Calculated properties

| Crystal | Space group | Case | Method | Remark | Result |
|---|---|---|---|---|---|
| rhombohedral ScCdInO$_4$ | R3m | - | PBE | - | direction-averaged hole mass m$_h$ (harmonic mean) 2.083 mₑ |
| Ba2SeS3 | P1 | - | MS2 | - | direction-averaged hole mass m$_h$ (harmonic mean) 1.336 mₑ |
| HgMg5S4Se2 | Cm | - | PBE | - | direction-averaged hole mass m$_h$ (harmonic mean) 0.575 mₑ |
| tetragonal ordered Ga$_{0.8}$Al$_{0.2}$As | I$\bar{4}$ | - | PBEsol | - | direction-averaged hole mass m$_h$ (harmonic mean) 0.102 mₑ; G$_H$ 41.17 GPa; E$_{VRH}$ 103.5 GPa |
| beta-Sn3N4 | P63/m | - | LAK | doubtful | direction-averaged hole mass m$_h$ (harmonic mean) 2.567 mₑ |
| cubic ordered Al$_2$Mg$_{0.5}$Zn$_{0.5}$O$_4$ | F$\bar{4}$3m | - | PBE+D3 | doubtful | direction-averaged hole mass m$_h$ (harmonic mean) 1.047 mₑ |
| monoclinic Hf$_3$S$_4$Se$_2$ | C2/m | sheet, 1 layer thick | PBE+D3(BJ) | - | direction-averaged hole mass m$_h$ (harmonic mean) 0.213 mₑ |
| delta-GaSe | P63mc | sheet, 1 layer | GLLB-SC | - | direction-averaged hole mass m$_h$ (harmonic mean) 2.933 mₑ |
| monoclinic ordered Mg$_{0.25}$Zn$_{0.125}$Cd$_{0.625}$O | Pm | - | r2SCAN | - | direction-averaged hole mass m$_h$ (harmonic mean) 0.544 mₑ; mixing enthalpy with respect to Pm MgZn$_3$O$_4$ and Pm MgCd$_3$O$_4$ 7.845 meV/atom |
| Sn2GeSiO8 | Imm2 | - | r2SCAN | - | direction-averaged hole mass m$_h$ (harmonic mean) 1.397 mₑ; G$_H$ 109.8 GPa; E$_{VRH}$ 283.2 GPa |
| monoclinic In$_3$Al$_2$GaP$_3$As$_3$ | Cm | - | RPBE | - | direction-averaged hole mass m$_h$ (harmonic mean) 0.159 mₑ |
| monoclinic ordered In$_{0.6}$Ga$_{0.2}$Al$_{0.2}$Sb | Pm | - | r2SCAN | doubtful: the gap is so narrow that the bands may be inverted | direction-averaged hole mass m$_h$ (harmonic mean) 0.053 mₑ |
| CaBiS2F | P4/nmm | sheet, 2 layers | r²SCAN+D3(BJ)-ATM | - | direction-averaged hole mass m$_h$ (harmonic mean) 0.090 mₑ |
| triclinic ordered Mg$_{0.5}$Zn$_{0.5}$Br$_{1.5}$Cl$_{0.5}$ | P$\bar{1}$ | - | LDA | doubtful | direction-averaged hole mass m$_h$ (harmonic mean) 1.157 mₑ |
| orthorhombic ordered In$_{0.6}$Al$_{0.4}$P | Imm2 | - | revPBE | - | direction-averaged hole mass m$_h$ (harmonic mean) 0.423 mₑ |
| SrBiSbO6 | P312 | - | BLYP+D4 | - | direction-averaged hole mass m$_h$ (harmonic mean) 3.649 mₑ; G$_H$ 42.03 GPa; E$_{VRH}$ 108.2 GPa; maximum zone-centre vibrational frequency of the computational cell 603.6 cm-1; mixing enthalpy with respect to P$\bar{3}$1m SrBi$_2$O$_6$ and P$\bar{3}$1m SrSb$_2$O$_6$ 3.487 meV/atom; polycrystalline Poisson's ratio ν (Hill average) 0.286 |
| trigonal YLuO$_3$ | P3m1 | - | PBEsol | - | direction-averaged hole mass m$_h$ (harmonic mean) 0.866 mₑ |
| monoclinic ordered Mg$_{0.5}$Zn$_{0.5}$VF$_5$ | C2 | - | r2SCAN | doubtful | direction-averaged hole mass m$_h$ (harmonic mean) 6.987 mₑ |
| rhombohedral BiSbSeTe$_2$ | R3m | sheet, 1 layer thick | PBE+D3(BJ) | - | direction-averaged hole mass m$_h$ (harmonic mean) 0.279 mₑ |
| monoclinic TiSnPt$_2$S$_2$Se$_6$ | Cm | - | LAK | - | direction-averaged hole mass m$_h$ (harmonic mean) 0.597 mₑ |
| monoclinic In$_2$SnSiO$_7$ | Cm | - | LAK | doubtful | direction-averaged hole mass m$_h$ (harmonic mean) 2.132 mₑ |
| tetragonal ordered Pb$_2$AlTa$_{0.5}$Nb$_{0.5}$O$_6$ | I4/mmm | - | PBEsol | - | direction-averaged hole mass m$_h$ (harmonic mean) 0.451 mₑ; mixing enthalpy with respect to P4/mmm Pb$_2$AlTaO$_6$ and P4/mmm Pb$_2$AlNbO$_6$ 0.128 meV/atom |
| HfZrCl8 | P2 | - | r2SCAN | doubtful | direction-averaged hole mass m$_h$ (harmonic mean) 1.935 mₑ |
| cubic ordered Na$_{0.25}$Li$_{0.75}$H | Pm$\bar{3}$m | - | PBEsol | doubtful | direction-averaged hole mass m$_h$ (harmonic mean) 0.641 mₑ |
| CdMgMoWO8 | P2 | - | PBE | doubtful | direction-averaged hole mass m$_h$ (harmonic mean) 2.499 mₑ |
| Sn$_3$S$_2$Se$_4$ | - | sheet | PBEsol | - | direction-averaged hole mass m$_h$ (harmonic mean) 0.511 mₑ |
| monoclinic ordered Sb$_2$Se$_{1.25}$S$_{1.75}$ | Pm | - | PBE+D3(BJ) | - | direction-averaged hole mass m$_h$ (harmonic mean) 0.678 mₑ |
| tetragonal PbZnO$_2$ | P4mm | sheet, number of layers: 3 | r²SCAN+rVV10 | - | direction-averaged hole mass m$_h$ (harmonic mean) 0.546 mₑ |
| monoclinic YAl$_5$N$_6$ | C2/m | - | PBEsol | - | direction-averaged hole mass m$_h$ (harmonic mean) 0.484 mₑ |
| monoclinic ordered GeSe$_{0.5}$Te$_{0.5}$ | P2$_1$/m | - | GLLB-SC | - | direction-averaged hole mass m$_h$ (harmonic mean) 0.583 mₑ |
| monoclinic ordered Li$_3$LaCSe$_{0.5}$S$_{0.5}$ | Cm | - | PBE | doubtful | direction-averaged hole mass m$_h$ (harmonic mean) 1.225 mₑ |
| orthorhombic ordered Al$_{0.5}$In$_{0.5}$P$_{0.5}$As$_{0.5}$ | I2$_1$2$_1$2$_1$ | - | PBEsol | - | direction-averaged hole mass m$_h$ (harmonic mean) 0.288 mₑ; mixing enthalpy with respect to P$\bar{4}$m2 In$_2$PAs and P$\bar{4}$m2 Al$_2$PAs -0.395 meV/atom |